1. Cr2S2ICl (Pmm2): r2SCAN+rVV10 volume 22.8 Å³ per atom